{"formula": "amorphous SiO₂ surface carrying 4.1 × 10¹⁴ OH/cm²", "case": "band of the Si-C stretch of C bonded to two C and Si (mixed with the C-C stretch of CH bonded to two C; bend of CH bonded to two C; one mode per cell) at the reacting site after the step O-H* + SiPh(OMe)3 → O-SiPh(OMe)2* + MeOH, 1.5 nm² surface cell", "xc": "r2SCAN+rVV10", "remark": "such values missed their lab check in r2SCAN+rVV10; one small patch, and a learned potential made the glass; the product may have lower forms", "harmonic wavenumber [cm-1]": 1149}
{"formula": "amorphous InGaZnO_x (In/Ga/Zn molar ratio 1/4/1)", "case": "O atom (of a hydroxyl; neighbours Ga at 2.02 Å (which has 5 O), In at 2.17 Å (6 O), Zn at 2.23 Å (4 O); H at 0.969 Å; 0.97 Å from the defect) at interstitial H (charge -1; as a hydroxyl; nearest metals Ga at 2.5 Å, Zn at 2.7 Å, In at 2.7 Å, Ga at 3.0 Å and In at 3.0 Å)", "xc": "r2SCAN ΔSCF", "remark": "a learned potential made the glass; it may ionize in a larger cell; metals trap two of the electrons, and in HSE06 such forms are almost never as stable as charge +1; includes a lasting rearrangement of the glass; without the cell's charged background, about 0.2 eV higher per unit of positive charge", "core-level O 1s binding-energy shift (relative to its element's mean in the defect-free film) [eV]": 1.52}
{"formula": "the reactant complex of the gas-phase protolysis PtF6 + PH3 → Pt(PH2)F5 + HF", "case": "triplet", "xc": "ωB97X-D3(BJ)", "H-F distance (bond that the reaction forms) [Å]": 2.43, "H-F Mayer bond order (bond that the reaction forms)": 0.00}
{"formula": "elemental silicon (Si)", "case": "nickel in an interstitial position adjacent to a zinc substitutional (Niᵢ–Zn_Si), charge -1, spin 1/2, about Cs symmetry, nucleus: Si with 4 Si at 2.36 Å, 5.88 Å from the atom with the most spin, mean of 2 alike", "xc": "DD-PBE0 on HSE06 geometries", "net spin on the atom (in its Voronoi cell) [electrons]": 0.020}
{"formula": "Zr at the (11-21)[1-100] symmetric tilt grain boundary in hcp Ru", "case": "one solute atom per 0.84 nm²", "xc": "RPBE", "remark": "the same calculation in r2SCAN missed its lab check", "segregation energy from a substitutional site in bulk Ru (negative if bound) (most stable site) [eV]": -0.50}
{"formula": "(001)-oriented polar orthorhombic Hf₀.₅Zr₀.₅O₂ (space group Pca2_1) between short-circuited nitrogen-terminated TiN(111) electrodes", "case": "8 cation layers thick, ordered alloy, rock-salt TiN strained to match the film, abrupt interfaces, single domain, polarization referenced to cubic fluorite, 1/2 extra H per outermost cation at the top interface, polarization pointing toward that interface", "xc": "LDA on r2SCAN+rVV10 geometries", "remark": "not checked against measurements; an electrode reconstructed", "out-of-plane electric field in the film (negative if it opposes the polarization) [MV/cm]": 7.0}
{"formula": "ZnO(0001) (wurtzite, hydroxylated, 5.6 bridging OH/nm²)", "case": "surface O atom (bonded to H and 2 Zn; accepting an H bond from O; 0.1 Å above the adsorbate-free surface's top heavy atom) beside intact adsorbed SiH2I2, adsorbed at a surface density of 0.92 × 10¹⁴ per cm²", "xc": "HSE06 ΔSCF on r2SCAN+rVV10 geometries", "remark": "its lab check passed, but had no case like this; the slab has an unscreened polarization field; the slab's own field lowers the top's lines by roughly 0.2 eV against the substrate's; at best metastable, as a reacted form is lower; a bond of the surface opens", "core-level O 1s binding energy (from the vacuum level of the adsorbate-free surface, calibrated to one measured line) [eV]": 534.67, "core-level O 1s binding-energy shift (relative to the substrate's own line) [eV]": 1.55}
{"formula": "Mo substituting for Ni at the Σ5 (310)[001] symmetric tilt grain boundary in fluorite NiSi2", "case": "substituting on the most open Ni site, one solute atom per 0.92 nm²", "xc": "r²SCAN", "remark": "not checked against measurements", "segregation energy from a substitutional site in bulk NiSi2 (negative if bound) [eV]": -0.37}